r2SCAN gives Ni6NbSc [Pmm2] a Vzz at the Sc nucleus of -0.57 ×10²¹ V/m², a quadrupole asymmetry parameter for scandium of 0.22, a size of the Sc NMR quadrupolar coupling CQ of 3.03 MHz, a highest NQR transition frequency for Sc of 0.646 MHz, a Vzz at the Nb nucleus of -2.76 ×10²¹ V/m² and a quadrupole asymmetry parameter for niobium of 0.47.
r2SCAN predicts that AgAsS [Pnma] has a Vzz at the S nucleus of 16.4 ×10²¹ V/m², a quadrupole asymmetry parameter for sulfur of 0.24, a size of the S NMR quadrupolar coupling CQ of 27.4 MHz and a highest NQR transition frequency for S of 13.9 MHz.
r2SCAN predicts that InCo5 [Cmmm] has a Vzz at the In nucleus of 0.63 ×10²¹ V/m², a quadrupole asymmetry parameter for indium of 0.27, a size of the In NMR quadrupolar coupling CQ of 11.8 MHz and a highest NQR transition frequency for In of 1.96 MHz.
r2SCAN+rVV10 gives Laves phase CsBi2 [Fd-3m] a Vzz at the Cs nucleus of 0.00 ×10²¹ V/m², a Vzz at the Bi nucleus of 59.2 ×10²¹ V/m², a quadrupole asymmetry parameter for bismuth of 0.00, a size of the Bi NMR quadrupolar coupling CQ of 605 MHz and a highest NQR transition frequency for Bi of 101 MHz.